Computed values

## monoclinic hafnium oxide, Sn-for-Hf substitution (Sn_Hf), q = -2
PBEsol (partly with r2SCAN force constants) + T-matrix results
remark: not checked against measurements; the defect's scattering is probably a little low; a charged defect's resonance can depend on the cell's size; the host's anharmonic force constants fit less well than usual
lowest resonant phonon-scattering frequency (sharp or broad, from the scattering phase shifts): 5.1 THz

## silanol-terminated SiO2 (α-cristobalite, (101) face) with 4.9 single ≡Si–OH sites per nm², C atom (in C8H17N2Ni; bonded to 2 N and C) of the adsorbed product of the step O-H* + Ni(iPr-amd)2 → O-Ni(iPr-amd)* + HiPr-amd (iPr-amd = N,N'-diisopropylacetamidinato), surface coverage 0.61 nm⁻²
PBEsol ΔSCF on r2SCAN+rVV10 geometries results
remark: its lab check passed, but had no case like this; the product may have lower forms; less sure, as electrons probably drifted into a level that the hole pulls down
core-level C 1s binding energy (from the vacuum level of the adsorbate-free surface, calibrated to one measured line): 292.33 eV